## InCuPtNi in #216
DFT (r2SCAN) results
minimum Ni–Cu interatomic distance: 2.65 Å
minimum Pt–Cu interatomic distance: 2.65 Å
minimum Pt–In interatomic distance: 2.65 Å

## Nb<sub>6</sub>AmKCl<sub>18</sub> in #146
r2SCAN+rVV10 results
formation enthalpy: -1.80 eV atom⁻¹